Relaxed structures from a DFT study of Au at the Σ3 (111)[1-10] symmetric tilt grain boundary in fcc Cu

They can include metastable forms and reference structures, such as a clean host or a free molecule. Learned potentials proposed many of the starting structures, and made any amorphous part.

A periodic cell (AuCu143), relaxed in r2SCAN with the first 12 atoms held:
144
Lattice="7.5851 -4.3793 0 7.5851 4.3793 0 0 0 24.7719" pbc="T T T"
Cu 5.057 -2.19 0
Cu 7.585 -2.19 0
Cu 10.113 -2.19 0
Cu 1.264 0 0
Cu 3.793 0 0
Cu 6.321 0 0
Cu 8.849 0 0
Cu 11.378 0 0
Cu 13.906 0 0
Cu 5.057 2.19 0
Cu 7.585 2.19 0
Cu 10.113 2.19 0
Cu 6.313 -2.915 2.063
Cu 8.842 -2.915 2.062
Cu 2.521 -0.726 2.062
Cu 5.05 -0.725 2.063
Cu 7.578 -0.726 2.063
Cu 10.107 -0.726 2.063
Cu 12.635 -0.725 2.063
Cu 3.786 1.465 2.063
Cu 6.314 1.464 2.063
Cu 8.842 1.463 2.063
Cu 11.37 1.464 2.063
Cu 7.578 3.654 2.062
Cu 7.571 -3.641 4.118
Cu 3.779 -1.451 4.12
Cu 6.307 -1.451 4.122
Cu 8.836 -1.452 4.12
Cu 11.366 -1.451 4.122
Cu 2.516 0.738 4.118
Cu 5.045 0.739 4.122
Cu 7.572 0.736 4.122
Cu 10.101 0.736 4.122
Cu 12.628 0.739 4.122
Cu 6.309 2.928 4.12
Cu 8.836 2.927 4.118
Cu 5.035 -2.176 6.181
Cu 7.566 -2.179 6.176
Cu 10.098 -2.179 6.176
Cu 1.247 0.011 6.173
Cu 3.776 0.012 6.177
Cu 6.303 0.011 6.186
Cu 8.832 0.006 6.182
Cu 11.36 0.011 6.186
Cu 13.888 0.012 6.176
Cu 5.044 2.203 6.182
Cu 7.569 2.199 6.177
Cu 10.095 2.199 6.177
Cu 6.288 -2.899 8.231
Cu 8.827 -2.904 8.228
Cu 2.508 -0.717 8.228
Cu 5.03 -0.711 8.245
Cu 7.561 -0.722 8.246
Cu 10.093 -0.722 8.246
Cu 12.624 -0.711 8.246
Cu 3.78 1.479 8.233
Cu 6.305 1.475 8.246
Cu 8.827 1.462 8.233
Cu 11.349 1.475 8.245
Cu 7.561 3.662 8.228
Cu 7.525 -3.613 10.253
Cu 3.76 -1.44 10.308
Cu 6.281 -1.437 10.306
Cu 8.821 -1.446 10.309
Cu 11.36 -1.437 10.306
Cu 7.557 0.735 10.307
Cu 10.084 0.736 10.307
Cu 2.531 0.765 10.255
Cu 5.038 0.754 10.306
Cu 12.603 0.755 10.306
Cu 6.296 2.939 10.309
Cu 8.821 2.902 10.256
Cu 5.014 -2.164 12.387
Cu 7.514 -2.116 12.387
Cu 10.112 -2.117 12.387
Au 1.226 0.024 12.387
Cu 3.814 0.028 12.387
Cu 6.284 0.022 12.387
Cu 8.814 0.015 12.387
Cu 11.341 0.023 12.387
Cu 13.809 0.027 12.387
Cu 5.027 2.215 12.387
Cu 7.524 2.157 12.387
Cu 10.101 2.159 12.387
Cu 7.525 -3.614 14.52
Cu 3.761 -1.441 14.465
Cu 6.282 -1.437 14.467
Cu 8.822 -1.447 14.464
Cu 11.361 -1.437 14.467
Cu 7.558 0.735 14.467
Cu 10.085 0.735 14.466
Cu 2.532 0.765 14.517
Cu 5.039 0.754 14.466
Cu 12.604 0.754 14.467
Cu 6.297 2.939 14.464
Cu 8.822 2.901 14.517
Cu 6.289 -2.9 16.541
Cu 8.828 -2.904 16.545
Cu 2.508 -0.717 16.545
Cu 5.031 -0.712 16.527
Cu 7.562 -0.722 16.527
Cu 10.094 -0.722 16.527
Cu 12.625 -0.712 16.527
Cu 3.781 1.479 16.54
Cu 6.305 1.474 16.527
Cu 8.828 1.462 16.54
Cu 11.35 1.475 16.527
Cu 7.562 3.662 16.545
Cu 5.035 -2.176 18.591
Cu 7.566 -2.179 18.596
Cu 10.098 -2.179 18.596
Cu 1.247 0.011 18.6
Cu 3.776 0.012 18.596
Cu 6.303 0.011 18.587
Cu 8.832 0.006 18.591
Cu 11.36 0.011 18.587
Cu 13.888 0.012 18.596
Cu 5.043 2.203 18.591
Cu 7.569 2.199 18.596
Cu 10.095 2.199 18.596
Cu 7.571 -3.64 20.655
Cu 3.778 -1.451 20.653
Cu 6.306 -1.451 20.651
Cu 8.836 -1.452 20.653
Cu 11.366 -1.45 20.651
Cu 2.515 0.739 20.655
Cu 5.045 0.739 20.65
Cu 7.571 0.737 20.651
Cu 10.1 0.737 20.65
Cu 12.627 0.739 20.651
Cu 6.308 2.928 20.653
Cu 8.836 2.927 20.655
Cu 6.312 -2.914 22.709
Cu 8.842 -2.915 22.71
Cu 2.521 -0.725 22.711
Cu 5.049 -0.725 22.709
Cu 7.577 -0.726 22.709
Cu 10.106 -0.725 22.709
Cu 12.634 -0.724 22.709
Cu 3.786 1.465 22.709
Cu 6.314 1.464 22.709
Cu 8.842 1.464 22.709
Cu 11.369 1.465 22.709
Cu 7.577 3.654 22.71

A periodic cell (AuCu143), relaxed in r2SCAN with the first 12 atoms held:
144
Lattice="7.5851 -4.3793 0 7.5851 4.3793 0 0 0 24.7719" pbc="T T T"
Cu 5.057 -2.19 0
Cu 7.585 -2.19 0
Cu 10.113 -2.19 0
Cu 1.264 0 0
Cu 3.793 0 0
Cu 6.321 0 0
Cu 8.849 0 0
Cu 11.378 0 0
Cu 13.906 0 0
Cu 5.057 2.19 0
Cu 7.585 2.19 0
Cu 10.113 2.19 0
Cu 6.314 -2.915 2.064
Cu 8.843 -2.916 2.061
Cu 2.523 -0.727 2.061
Cu 5.051 -0.726 2.062
Cu 7.578 -0.726 2.064
Cu 10.108 -0.727 2.062
Cu 12.637 -0.726 2.064
Cu 3.787 1.463 2.061
Cu 6.316 1.464 2.064
Cu 8.843 1.462 2.064
Cu 11.372 1.462 2.064
Cu 7.58 3.653 2.062
Cu 7.573 -3.642 4.118
Cu 3.781 -1.455 4.118
Cu 6.306 -1.451 4.122
Cu 8.837 -1.454 4.118
Cu 11.369 -1.454 4.118
Cu 2.518 0.736 4.115
Cu 5.047 0.738 4.118
Cu 7.574 0.736 4.127
Cu 10.103 0.731 4.123
Cu 12.631 0.736 4.127
Cu 6.314 2.928 4.123
Cu 8.84 2.924 4.118
Cu 5.036 -2.18 6.186
Cu 7.56 -2.175 6.173
Cu 10.099 -2.179 6.169
Cu 1.248 0.007 6.17
Cu 3.78 0.007 6.17
Cu 6.302 0.013 6.186
Cu 8.833 0.003 6.186
Cu 11.365 0.003 6.186
Cu 13.895 0.013 6.186
Cu 5.053 2.204 6.174
Cu 7.577 2.199 6.186
Cu 10.099 2.186 6.174
Cu 6.292 -2.903 8.249
Cu 8.799 -2.891 8.197
Cu 2.51 -0.757 8.198
Cu 7.556 -0.714 8.249
Cu 12.634 -0.713 8.249
Cu 3.806 1.489 8.198
Cu 6.313 1.476 8.249
Cu 8.831 1.458 8.249
Cu 11.359 1.458 8.249
Cu 5.037 -0.718 8.251
Cu 10.095 -0.721 8.251
Cu 7.568 3.661 8.251
Cu 7.502 -3.635 10.325
Cu 3.796 -1.498 10.324
Cu 6.295 -1.445 10.325
Cu 8.795 -1.396 10.325
Cu 11.384 -1.395 10.324
Au 2.505 0.743 10.319
Cu 5.091 0.745 10.324
Cu 7.561 0.743 10.325
Cu 10.089 0.742 10.325
Cu 12.618 0.744 10.325
Cu 6.298 2.934 10.325
Cu 8.796 2.881 10.324
Cu 5.032 -2.178 12.406
Cu 7.552 -2.171 12.404
Cu 6.298 0.015 12.406
Cu 8.816 0.027 12.406
Cu 11.347 0.027 12.406
Cu 13.866 0.014 12.406
Cu 5.027 2.208 12.404
Cu 7.546 2.202 12.406
Cu 10.082 2.206 12.404
Cu 10.082 -2.139 12.451
Cu 1.204 0.001 12.451
Cu 3.79 0.001 12.452
Cu 7.555 -3.632 14.48
Cu 3.768 -1.453 14.48
Cu 6.294 -1.444 14.473
Cu 8.819 -1.443 14.48
Cu 11.359 -1.443 14.48
Cu 2.504 0.744 14.484
Cu 5.038 0.747 14.48
Cu 7.561 0.744 14.476
Cu 10.089 0.741 14.473
Cu 12.617 0.744 14.476
Cu 6.299 2.935 14.473
Cu 8.825 2.927 14.48
Cu 6.3 -2.907 16.535
Cu 8.829 -2.908 16.537
Cu 2.509 -0.72 16.537
Cu 5.037 -0.719 16.536
Cu 7.564 -0.719 16.535
Cu 10.094 -0.72 16.535
Cu 12.625 -0.719 16.535
Cu 3.774 1.471 16.537
Cu 6.303 1.472 16.535
Cu 8.831 1.468 16.535
Cu 11.358 1.468 16.535
Cu 7.567 3.661 16.535
Cu 5.04 -2.181 18.593
Cu 7.569 -2.18 18.594
Cu 10.098 -2.181 18.595
Cu 1.248 0.009 18.595
Cu 3.777 0.009 18.595
Cu 6.305 0.009 18.593
Cu 8.833 0.008 18.593
Cu 11.362 0.008 18.594
Cu 13.891 0.009 18.593
Cu 5.042 2.199 18.594
Cu 7.57 2.198 18.594
Cu 10.098 2.198 18.594
Cu 7.572 -3.642 20.652
Cu 3.78 -1.453 20.653
Cu 6.308 -1.453 20.652
Cu 8.837 -1.453 20.653
Cu 11.365 -1.453 20.653
Cu 2.516 0.737 20.653
Cu 5.044 0.737 20.653
Cu 7.573 0.737 20.653
Cu 10.101 0.737 20.652
Cu 12.629 0.737 20.653
Cu 6.309 2.927 20.652
Cu 8.837 2.927 20.653
Cu 6.314 -2.915 22.709
Cu 8.842 -2.916 22.709
Cu 2.521 -0.726 22.71
Cu 5.05 -0.726 22.71
Cu 7.578 -0.726 22.71
Cu 10.106 -0.726 22.71
Cu 12.635 -0.726 22.709
Cu 3.786 1.464 22.71
Cu 6.314 1.464 22.709
Cu 8.842 1.464 22.709
Cu 11.37 1.464 22.71
Cu 7.578 3.654 22.709

A slab (AuCu143), relaxed in r2SCAN with the first 12 atoms held:
144
Lattice="7.5851 -4.3793 0 7.5851 4.3793 0 0 0 35.64" pbc="T T F"
Cu 5.057 -2.19 18.85
Cu 7.586 -2.19 18.85
Cu 10.114 -2.19 18.85
Cu 1.265 0 18.85
Cu 3.793 0 18.85
Cu 6.322 0 18.85
Cu 8.85 0 18.85
Cu 11.378 0 18.85
Cu 13.907 0 18.85
Cu 5.057 2.189 18.85
Cu 7.586 2.189 18.85
Cu 10.114 2.189 18.85
Au 1.269 0.001 6.256
Cu 5.062 -2.189 6.483
Cu 7.564 -2.144 6.46
Cu 10.143 -2.144 6.46
Cu 3.849 0 6.46
Cu 6.325 0.001 6.483
Cu 8.854 0.002 6.483
Cu 11.382 0.001 6.483
Cu 13.859 0.001 6.46
Cu 7.563 2.147 6.46
Cu 10.145 2.147 6.461
Cu 5.061 2.19 6.483
Cu 7.578 -3.642 8.521
Cu 3.797 -1.459 8.522
Cu 6.324 -1.457 8.525
Cu 8.851 -1.456 8.522
Cu 11.379 -1.457 8.526
Cu 2.54 0.738 8.521
Cu 5.059 0.731 8.526
Cu 7.586 0.733 8.526
Cu 10.116 0.733 8.526
Cu 12.644 0.731 8.525
Cu 6.321 2.921 8.522
Cu 8.851 2.911 8.521
Cu 6.325 -2.919 10.583
Cu 8.853 -2.92 10.576
Cu 2.532 -0.729 10.576
Cu 5.062 -0.731 10.583
Cu 7.59 -0.728 10.583
Cu 10.117 -0.728 10.583
Cu 12.645 -0.73 10.584
Cu 3.796 1.46 10.583
Cu 6.324 1.46 10.584
Cu 8.854 1.461 10.583
Cu 11.383 1.46 10.583
Cu 7.59 3.65 10.576
Cu 5.061 -2.19 12.649
Cu 7.589 -2.189 12.646
Cu 10.115 -2.189 12.646
Cu 1.267 0.001 12.645
Cu 3.795 0 12.646
Cu 6.324 0.001 12.649
Cu 8.852 0.002 12.648
Cu 11.38 0.001 12.649
Cu 13.909 0 12.646
Cu 5.059 2.19 12.648
Cu 7.588 2.192 12.646
Cu 10.117 2.191 12.646
Cu 7.586 -3.648 14.713
Cu 3.793 -1.458 14.714
Cu 6.322 -1.459 14.714
Cu 8.85 -1.458 14.714
Cu 11.378 -1.458 14.715
Cu 2.529 0.731 14.713
Cu 5.057 0.731 14.715
Cu 7.585 0.732 14.715
Cu 10.114 0.732 14.715
Cu 12.643 0.731 14.714
Cu 6.321 2.921 14.714
Cu 8.85 2.921 14.713
Cu 6.32 -2.918 16.78
Cu 8.848 -2.918 16.779
Cu 2.527 -0.728 16.779
Cu 5.056 -0.728 16.78
Cu 7.584 -0.728 16.78
Cu 10.112 -0.728 16.779
Cu 12.641 -0.728 16.78
Cu 3.791 1.461 16.779
Cu 6.32 1.462 16.779
Cu 8.848 1.462 16.779
Cu 11.377 1.462 16.779
Cu 7.584 3.651 16.779
Cu 6.323 -2.92 20.92
Cu 8.851 -2.92 20.921
Cu 2.53 -0.73 20.921
Cu 5.059 -0.73 20.92
Cu 7.587 -0.73 20.921
Cu 10.116 -0.73 20.921
Cu 12.644 -0.73 20.921
Cu 3.795 1.459 20.921
Cu 6.323 1.459 20.921
Cu 8.851 1.459 20.921
Cu 11.38 1.459 20.921
Cu 7.587 3.649 20.921
Cu 7.588 -3.65 22.986
Cu 3.796 -1.46 22.986
Cu 6.324 -1.46 22.986
Cu 8.852 -1.46 22.986
Cu 11.381 -1.46 22.986
Cu 2.531 0.729 22.986
Cu 5.06 0.729 22.986
Cu 7.588 0.729 22.986
Cu 10.117 0.729 22.986
Cu 12.645 0.729 22.986
Cu 6.324 2.919 22.986
Cu 8.852 2.919 22.986
Cu 5.06 -2.19 25.052
Cu 7.588 -2.19 25.052
Cu 10.117 -2.19 25.052
Cu 1.268 0 25.052
Cu 3.796 0 25.052
Cu 6.324 0 25.052
Cu 8.853 0 25.052
Cu 11.381 0 25.052
Cu 13.909 0 25.052
Cu 5.06 2.19 25.052
Cu 7.588 2.19 25.052
Cu 10.117 2.189 25.052
Cu 6.322 -2.918 27.112
Cu 8.851 -2.918 27.112
Cu 2.53 -0.729 27.112
Cu 5.058 -0.729 27.112
Cu 7.587 -0.729 27.112
Cu 10.115 -0.729 27.112
Cu 12.643 -0.729 27.112
Cu 3.794 1.461 27.112
Cu 6.322 1.461 27.112
Cu 8.851 1.461 27.112
Cu 11.379 1.461 27.112
Cu 7.587 3.651 27.112
Cu 7.589 -3.65 29.154
Cu 3.797 -1.46 29.154
Cu 6.325 -1.46 29.154
Cu 8.853 -1.46 29.154
Cu 11.382 -1.46 29.154
Cu 2.532 0.73 29.154
Cu 5.061 0.73 29.154
Cu 7.589 0.73 29.154
Cu 10.117 0.73 29.154
Cu 12.646 0.73 29.154
Cu 6.325 2.919 29.154
Cu 8.853 2.919 29.154

A slab (AuCu143), relaxed in r2SCAN with the first 12 atoms held:
144
Lattice="7.5851 -4.3793 0 7.5851 4.3793 0 0 0 35.64" pbc="T T F"
Cu 5.057 -2.19 18.85
Cu 7.586 -2.19 18.85
Cu 10.114 -2.19 18.85
Cu 1.265 0 18.85
Cu 3.793 0 18.85
Cu 6.322 0 18.85
Cu 8.85 0 18.85
Cu 11.378 0 18.85
Cu 13.907 0 18.85
Cu 5.057 2.189 18.85
Cu 7.586 2.189 18.85
Cu 10.114 2.189 18.85
Cu 5.057 -2.189 6.482
Cu 7.585 -2.189 6.483
Cu 10.114 -2.188 6.482
Cu 1.264 0.001 6.482
Cu 3.793 0.001 6.483
Cu 6.321 0.001 6.483
Cu 8.849 0.001 6.483
Cu 11.378 0.001 6.482
Cu 13.906 0.001 6.482
Cu 5.057 2.191 6.482
Cu 7.585 2.191 6.482
Cu 10.114 2.191 6.482
Cu 7.584 -3.648 8.524
Cu 3.791 -1.458 8.524
Cu 6.32 -1.458 8.524
Cu 8.848 -1.458 8.524
Cu 11.377 -1.458 8.524
Cu 2.527 0.732 8.524
Cu 5.055 0.732 8.524
Cu 7.584 0.732 8.524
Cu 10.112 0.732 8.524
Cu 12.641 0.732 8.524
Cu 6.32 2.921 8.524
Cu 8.848 2.921 8.524
Cu 6.323 -2.92 10.583
Cu 8.851 -2.919 10.583
Cu 2.53 -0.73 10.583
Cu 5.059 -0.73 10.584
Cu 7.587 -0.73 10.583
Cu 10.115 -0.73 10.583
Cu 12.644 -0.73 10.583
Cu 3.794 1.46 10.583
Cu 6.323 1.46 10.583
Cu 8.851 1.46 10.583
Cu 11.38 1.46 10.583
Cu 7.587 3.649 10.583
Cu 5.057 -2.189 12.649
Cu 7.586 -2.189 12.649
Cu 10.114 -2.189 12.649
Cu 1.265 0.001 12.649
Cu 3.793 0.001 12.649
Cu 6.321 0 12.649
Cu 8.85 0.001 12.648
Cu 11.378 0.001 12.648
Cu 13.906 0.001 12.648
Cu 5.057 2.19 12.649
Cu 7.585 2.19 12.649
Cu 10.114 2.19 12.648
Cu 7.584 -3.648 14.715
Cu 3.792 -1.458 14.715
Cu 6.32 -1.459 14.715
Cu 8.848 -1.458 14.715
Cu 11.377 -1.458 14.715
Cu 2.527 0.731 14.715
Cu 5.056 0.731 14.715
Cu 7.584 0.731 14.715
Cu 10.112 0.731 14.715
Cu 12.641 0.731 14.715
Cu 6.32 2.921 14.715
Cu 8.848 2.921 14.715
Cu 6.319 -2.918 16.78
Cu 8.847 -2.918 16.779
Cu 2.526 -0.728 16.78
Cu 5.055 -0.728 16.78
Cu 7.583 -0.728 16.78
Cu 10.112 -0.728 16.78
Cu 12.64 -0.729 16.78
Cu 3.791 1.461 16.78
Cu 6.319 1.461 16.78
Cu 8.848 1.461 16.78
Cu 11.376 1.461 16.779
Cu 7.583 3.651 16.78
Cu 6.322 -2.919 20.918
Cu 8.851 -2.92 20.917
Cu 2.529 -0.732 20.919
Cu 5.055 -0.729 20.922
Cu 7.586 -0.731 20.918
Cu 10.117 -0.731 20.919
Cu 12.647 -0.729 20.922
Cu 3.795 1.46 20.919
Cu 6.323 1.459 20.925
Cu 8.851 1.456 20.922
Cu 11.38 1.459 20.925
Cu 7.588 3.647 20.919
Cu 7.586 -3.651 22.978
Cu 3.79 -1.46 22.991
Cu 6.315 -1.456 22.981
Cu 8.852 -1.459 22.978
Cu 11.388 -1.456 22.981
Cu 2.532 0.728 22.978
Cu 5.056 0.732 22.992
Cu 7.586 0.724 22.992
Cu 10.117 0.724 22.992
Cu 12.648 0.732 22.991
Cu 6.328 2.919 22.992
Cu 8.852 2.909 22.981
Cu 7.558 -2.174 25.016
Cu 10.144 -2.174 25.017
Cu 1.266 -0.034 25.017
Cu 5.05 -2.186 25.059
Cu 3.794 0 25.062
Cu 6.314 0.005 25.059
Cu 8.851 -0.001 25.063
Cu 11.387 0.004 25.06
Cu 13.908 -0.001 25.063
Cu 5.067 2.193 25.06
Cu 7.586 2.18 25.06
Cu 10.116 2.18 25.06
Cu 6.263 -2.921 27.139
Cu 2.558 -0.778 27.139
Cu 5.058 -0.73 27.133
Cu 7.558 -0.678 27.139
Cu 10.14 -0.679 27.14
Cu 12.64 -0.731 27.134
Cu 3.849 1.459 27.14
Cu 6.321 1.46 27.135
Cu 8.849 1.463 27.134
Cu 11.377 1.46 27.135
Cu 7.554 3.601 27.14
Au 8.849 -2.919 27.152
Cu 3.807 -1.467 29.195
Cu 6.325 -1.462 29.192
Cu 11.378 -1.462 29.194
Cu 5.07 0.722 29.195
Cu 7.588 0.742 29.195
Cu 10.115 0.741 29.196
Cu 12.633 0.722 29.195
Cu 6.312 2.912 29.196
Cu 8.852 2.92 29.194
Cu 7.546 -3.675 29.267
Cu 8.852 -1.413 29.267
Cu 2.572 0.705 29.265
